Computed values

Calculations on Ba2Sc2Mg15 [No. 166] with DFT (r2SCAN) yield a resistivity times mean free path along worst axis of 26.5 ×10⁻¹⁶ Ω m² and a spin polarisation of current of -13 %.